First-principles data

When LiNbO3-type MgSiO₃ (ε_biax = +2.4% in the (0001) plane) is calculated with rigid-ion Morse (force field), the E(ε) − E(0) is 16.26 meV atom⁻¹ and the mean in-plane stress (negative in compression) is 11.71 GPa.
We ran DFT (PBEsol) on orthorhombic Ta₂Nb₄AsP₅ in Imm2 (ε_biax = +0.75% in the (001) plane) and found that its E(ε) − E(0) is 1.935 meV atom⁻¹ and its mean in-plane stress (negative in compression) is 2.723 GPa.
When orthorhombic InAl₃P₂As₂ in Pmm2 (uniaxial strain ε = +1.6% along [100]) is calculated with GFN1-xTB (tight binding), the E(ε) − E(0) is 1.220 meV atom⁻¹ and the uniaxial tensile stress (negative in compression) is 1.086 GPa.
When tetragonal NaLiB₂O₄ in I4̄ (uniaxial strain ε = -3.6% along [110]) is calculated with PET-OMat-S (machine-learned potential), the E(ε) − E(0) is 6.144 meV atom⁻¹ and the uniaxial tensile stress (negative in compression) is -6.519 GPa.
We ran DFT (LDA) on Ge4SSeTe2 in Pm (-3% biaxial strain in the (001) plane, other dimensions held) and found that its E(ε) − E(0) is 16.88 meV atom⁻¹ and its mean in-plane stress (negative in compression) is -3.899 GPa.
When trigonal NbTiSe₃Te in P3m1 (ε_biax = +1.5% in the (0001) plane) is calculated with r2SCAN+rVV10, the E(ε) − E(0) is 5.176 meV atom⁻¹ and the mean in-plane stress (negative in compression) is 2.340 GPa.
When tetragonal RbKCl₂ in P4/mmm (uniaxial strain ε = +1.5% along [100]) is calculated with PBE+D3(BJ), the E(ε) − E(0) is 0.334 meV atom⁻¹ and the uniaxial tensile stress (negative in compression) is 0.254 GPa.
We ran GFN1-xTB (tight binding) on trigonal W₄SSe₇ in P3m1 (+3.6% uniaxial deformation along [11̄00], cell otherwise fixed) and found that its E(ε) − E(0) is 12.71 meV atom⁻¹ and its uniaxial tensile stress (negative in compression) is 5.811 GPa.
We ran DFT (PBE) on trigonal Au₃Bi₃In₂Sn in P3m1 (ε_biax = +2% in the (0001) plane) (remark: doubtful) and found that its E(ε) − E(0) is 3.861 meV atom⁻¹.
We ran CHGNet 0.3.0 (machine-learned potential) on trigonal MgCdZn₂O₄ in P3m1 (-3% uniaxial deformation along [11̄00], cell otherwise fixed) and found that its E(ε) − E(0) is 5.099 meV atom⁻¹ and its uniaxial tensile stress (negative in compression) is -4.095 GPa.
We ran AM05 on rhombohedral Ga₂CS in R3m (uniaxial strain ε = +1% along [0001]) and found that its E(ε) − E(0) is 0.610 meV atom⁻¹ and its uniaxial tensile stress (negative in compression) is 1.135 GPa.
When orthorhombic AlTaO₄ in Cmc2₁ (+3% uniaxial deformation along [001], cell otherwise fixed) is calculated with PET-OMat-S (machine-learned potential), the E(ε) − E(0) is 4.606 meV atom⁻¹ and the uniaxial tensile stress (negative in compression) is 4.023 GPa.
When orthorhombic Ag₃Zn₃CdSn in Pmm2 (ε_biax = +0.8% in the (100) plane) is calculated with MACE-MPA-0 (machine-learned potential), the E(ε) − E(0) is 0.550 meV atom⁻¹ and the mean in-plane stress (negative in compression) is 0.553 GPa.
We ran EAM (force field) on hexagonal AlCu in P6̄m2 ((0001)-plane biaxial strain: +2.4%, cell clamped out of plane) (remark: doubtful: it relaxed to a cell whose proportions differ from the given one's by over 8%) and found that its E(ε) − E(0) is 11.62 meV atom⁻¹ and its mean in-plane stress (negative in compression) is 5.348 GPa.
When MgCd4O5 in Cm (-1% uniaxial strain along [010]) is calculated with HSE03 (remark: doubtful: it includes the strain energy of another functional's geometry), the E(ε) − E(0) is 0.606 meV atom⁻¹.
When WSSe in P3m1 (-0.75% uniaxial strain along [11-20]) is calculated with GFN1-xTB (tight binding), the E(ε) − E(0) is 0.619 meV atom⁻¹ and the uniaxial tensile stress (negative in compression) is -1.478 GPa.